Q: What does r²SCAN+rVV10 give for one Re atom on free-standing graphene with a divacancy (remark: this method missed its lab check)?
A: The relative energy of the deepest site (zero: Re atom in its bulk) is -0.43 eV, the E_TS for penetration vs. bulk Re is 1.10 eV, the most favourable site energy, adatom on the perfect sheet taken as zero is -8.23 eV and the transition-state energy for passing through the sheet, relative to an adatom on the pristine sheet is -6.69 eV.